First-principles data

crystal	symmetry	system	experiment	functional	result
SnGeO4	I-4m2	-	-	M08-HX	computed energy band gap 7.35 eV
orthorhombic HfPt6Ag intermetallic	Amm2	-	-	DFT (r2SCAN)	formation enthalpy -0.60 eV/atom
orthorhombic cobalt nickel silicide (CoNiSi)	Pnma	at a pressure of 5 GPa	-	mTASK	computed energy band gap 0.00 eV
cubic RhCoAl2 intermetallic	Pm-3m	-	-	PET-OMat-S (machine-learned potential)	formation enthalpy -0.83 eV/atom
monoclinic Cu4AlGa2BS8	C2	biaxially strained by -0.5% in the (001) plane	-	hybrid DFT (HSE06)	computed minimum direct band gap 2.826 eV
orthorhombic In4NP3	Pmm2	-	-	DFT (r2SCAN)	V/N 22.8 Å³/atom
monoclinic gallium indium aluminum nitride (GaInAl2N4)	C2/m	-	-	DFT (r2SCAN)	⟨dNN⟩ (Ga site, 6-fold coordination) 2.155 Å
C15 HfCo2	-	-	C11 = 256 GPa	PET-OMat-S (machine-learned potential)	Hill-averaged shear modulus GH 72.08 GPa; Young's modulus (Voigt–Reuss–Hill average) 189.3 GPa; elastic tensor component C11 251.2 GPa; elastic tensor component C12 128.1 GPa; elastic tensor component C44 80.11 GPa; Poisson's ratio (Voigt–Reuss–Hill average) 0.313